OH-terminated m-ZrO2(-111) (4.5 bridging OH nm⁻²), surface O atom (bonded to Zr, and to Hf of the adsorbate; accepting an H bond from O; 0.4 Å above the adsorbate-free surface's top heavy atom) beside the adsorbed product of the step O-H* + Hf(NMe2)4 → O-Hf(NMe2)3* + HNMe2, 0.75 nm⁻² coverage
functional: r2SCAN+rVV10
remark: the product may have lower forms
bond distance R(O–Zr): 2.08 Å
O–Hf bond length to the adsorbate: 1.90 Å
H-to-acceptor distance in the hydrogen bond received from oxygen: 2.08 Å